DFT results

compound; symmetry; system; functional; remark; result
SnAuCo2; P4/mmm; -2% biaxial strain in the (100) plane; PBEsol; without LO-TO splitting; highest optical phonon frequency at Γ 252 cm^-1
Zn4Cu3Mn; P4/mmm; -; PBEsol; -; "electronic density of states near the Fermi level (within about 0.2 eV) 0.348 states/eV per atom; DOS spin polarization near EF -19.41 %; maximum atom-resolved spin moment 2.678 μ_B"
NiAu5Ga2Bi2; P3m1; -; PET-OMat-S (machine-learned potential); "doubtful: it relaxed to a cell whose proportions differ from the given one's by over 8%; without LO-TO splitting"; highest optical phonon frequency at Γ 185 cm^-1
NiPt4Fe5; Pmmm; -; MS1; -; magnetization M 1.71 Bohr magnetons per atom
HgPb2SeTe2; Imm2; -; PBEsol; -; enthalpy of formation -0.27 eV atom⁻¹
ordered Hf0.5Zr0.5OSe; Pmm2; at 10 GPa; LDA; -; computed bandgap 0.57 eV
In4CoNi7; P-6m2; -; PBEsol; -; "electronic density of states near the Fermi level (within about 0.4 eV) 0.958 states/eV per atom; DOS spin polarization near EF -11.51 %; maximum atom-resolved spin moment 0.590 μ_B"
Al5CoRu5Nb; I-4m2; -; PBEsol; -; cell volume per atom 13.3 Å^3/atom
Au4RhSc5; P4/mmm; -; optB86b-vdW; doubtful: it includes the strain energy of another functional's geometry; enthalpy of formation -0.86 eV atom⁻¹
Bi4S3Te3; Cm; +3% biaxial strain in the (0001) plane; rev-vdW-DF2; doubtful: it relaxed to a cell whose proportions differ from the given one's by over 8%; "directional harmonic mean hole mass ⟨1/mh*⟩⁻¹ 0.225 mₑ; total energy per atom referenced to zero strain 12.26 meV atom⁻¹; average in-plane stress (tensile positive) 2.120 GPa"
Nb2PdSe6; C2/m; +1.5% biaxial strain in the (100) plane, other dimensions held; r2SCAN+D3(BJ); -; "electronic density of states near the Fermi level (within about 0.2 eV) 0.545 states/eV per atom; total energy per atom referenced to zero strain 3.297 meV atom⁻¹; average in-plane stress (tensile positive) 1.669 GPa"
tin(IV) fluoride; C2/c; -; PBEsol+D3; doubtful; directional harmonic mean hole mass ⟨1/mh*⟩⁻¹ 2.446 mₑ
Al2Ni5Cu; I4/mmm; -; PET-OMat-S (machine-learned potential); -; cell volume per atom 11.4 Å^3/atom
ordered BaZnGe0.5Sn0.5; P-6m2; -; SevenNet-l3i5 (machine-learned potential); -; lowest zone-center optical phonon frequency (negative if imaginary) 45.56 cm^-1
Mn2CrBr6; C2/m; -; r2SCAN+rVV10; -; average Br-site bond length (3 nearest neighbors) 2.685 angstrom
Rb4IrS4; C2/m; -; PBEsol; not the ground state; mean radius of the first coordination shell around the rubidium site 3.665 angstrom